c-silicon, substitutional As atom next to a substitutional C atom (As_Si–C_Si), most stable configuration of each charge state by hybrid DFT (HSE06) (remark: the pair may not be bound) => transition level above the valence band top at a hydrostatic volume change of -1.5% (+1/0) 0.716 eV, transition level above the valence band top at a hydrostatic volume change of +1.5% (+1/0) 0.621 eV, transition level above the valence band top at -2% biaxial strain in the (001) plane in the most favourable orientation (+1/0) 0.640 eV, transition level above the valence band top at +2% biaxial strain in the (001) plane in the most favourable orientation (+1/0) 0.409 eV, transition level above the valence band top at -1% strain under uniaxial stress along [110] in the most favourable orientation (+1/0) 0.564 eV, transition level above the valence band top at +1% strain under uniaxial stress along [110] in the most favourable orientation (+1/0) 0.557 eV
gas-phase dissociation Si(NH3)⁻ (in loosely held pieces) → Si⁻ + NH3 by ωB97M-V//ωB97X-D3(BJ) (remark: not checked against measurements) => dissociation energy at 0 K 0.19 eV
gas-phase reaction Se(NEtMe)2 + NH3 → Se(NH2)(NEtMe) + HNEtMe by CCSD(T)//PBE0-D3(BJ) (remark: not checked against measurements) => reaction enthalpy at 298 K 16.8 kJ/mol
a-SiO₂ with an OH site density of 4.1 sites/nm², methoxo(methyl)bis(methylcyclopentadienyl)hafnium adsorbed on a full inhibitor layer of (dimethylamino)trimethylsilane (bound by SiMe3(NMe2) + H* → SiC3H9* + C2H7N; 2.8 per nm²), lateral cell area 1.45 nm², under 10 Pa of gas by transition-state theory on HSE06-D3(BJ)//r2SCAN+rVV10 (remark: not checked against measurements; one patch of a glass that a learned potential made; the slab has a lower form; with estimated vibrations) => log10 of the equilibrium fractional coverage by the intact molecule, ignoring reactions (250 °C) -8.2
hydroxylated wurtzite ZnO(0001) (5.6 bridging OH nm⁻²) after Br substitution of 5.5 OH nm⁻², reaction OH(surface) + 1/2 Br2(g) → Br(surface) + 1/2 O2(g) + 1/2 H2(g), simulation cell with a 1.08 nm² cross-section parallel to the surface by RPBE//r2SCAN+rVV10 (remark: not checked against measurements; the polar slab has an unscreened field) => mean reaction energy (from zero up to this coverage) 0.85 eV
aqueous [WO(C2O4)(OH)2(H2O)], octahedral, singlet, ligand bound by 2 carboxyl O; ligand, in any protonation state: oxalate by ωB97M-V/SMD//B3LYP-D4 with 12 explicit outer waters (remark: a species often fell apart among outer waters) => total intrinsic atomic orbital charge on the outer waters 0.35 e
gaseous SiH2ClBr, name: bromochlorosilane by ωB97X-D3(BJ) => H-Si-H angle 113 degrees
a-InGaZnO₄ obtained at a quenching rate of 3 K ps⁻¹, O atom (bonded to 2 In, 1 Ga and 1 Zn; 3.62 Å from the defect) at interstitial H (charge +1; as a hydroxyl; nearest metals Zn at 2.5 Å, In at 2.6 Å, Ga at 2.9 Å, Zn at 2.9 Å and Zn at 3.1 Å) by HSE06 on r2SCAN geometries (remark: such values missed their lab check; a learned potential made the glass; includes a lasting rearrangement of the glass) => quadrupole coupling C_Q of ¹⁷O 2.72 MHz
CHCHCHCHCCHC* → CCHCHCHCCHC* + H* on Ni(111) by rev-vdW-DF2 (remark: this method missed its lab check) => activation barrier from the adsorbed reactant 0.50 eV
2H-molybdenum diselenide, As in an interstitial position (Asᵢ) by r2SCAN+rVV10 with HSE06 band edges (remark: a lower state may be missing; a charge may not be stable) => transition level above valence band (+3/+2) 0.09 eV, transition level below conduction band (+3/+2) 1.31 eV
the gas-phase reaction SnBr4 + NH3 → SnBr3(NH2) + HBr by transition-state theory on ωB97M(2)//PBE0-D3(BJ) (remark: not checked against measurements; the saddle lies below the separated products; the barrier from the reactants' complex may be much higher) => log10 of the rate per molecule in s⁻¹ under 100 Pa of the co-reactant (200 °C) -5.1, log10 of the rate per molecule in s⁻¹ under 100 Pa of the co-reactant (300 °C) -3.6, log10 of the rate per molecule in s⁻¹ under 100 Pa of the co-reactant (400 °C) -2.5
scission of SiH₂N(CH₃)₂* into SiHN(CH₃)₂* and H* on the (100) face of the δ phase of Ni₂Si terminated by Ni (axes b < a < c) by rev-vdW-DF2 => Si-H distance in the transition state (breaking bond) 2.30 Å, magnitude of the transition state's imaginary frequency (rigid slab) 499 cm-1, net Bader charge on the adsorbate in the transition state 0.30 e, zero-point correction to the forward barrier -0.06 eV
Si at the coincidence interface of Cu(111) with Si-terminated 3C-SiC(111), one solute atom per 0.72 nm², matched at 13:9 surface cells, rotated by 13.9°, SiC strained by -1.4% and -1.4% by RPBE (remark: not checked against measurements; an idealized interface, with no sites tried inside the SiC) => segregation energy from a substitutional site in bulk Cu (negative if bound) (most stable site) -0.33 eV
C on Se's site in free-standing monolayer SnSe (puckered) by r2SCAN+rVV10 (remark: a lower bound, as the guest's own compounds aren't counted; not checked against measurements) => formation energy when neutral (Sn-rich, with C from graphite) 3.95 eV, formation energy when neutral (Se-rich, with C from graphite) 4.60 eV
polar orthorhombic (Pca21) ZrO2 with Ce on 6.25% of the cation sites, (001) film at +1% biaxial strain, one quasi-random Zr30Ce2O64 cell, uniform polarization reversal with the polar and spacer layers swapping roles by DFT (LDA) (remark: not checked against measurements) => switching barrier 32.1 meV per formula unit, energy of the reversed state relative to the start, with the dopants left in place 0.0 meV per formula unit, spontaneous polarization (half the charge switched along c) 50.5 μC/cm²
aluminum (Fm-3m, #225), freestanding 1.79-nm-thick (100)-oriented thin film, 9 ML thick by DFT (r2SCAN) (remark: not checked against measurements) => excess energy over the bulk crystal (0 K) 0.121 eV/atom, excess energy per nominal surface area (0 K) 1.10 J/m²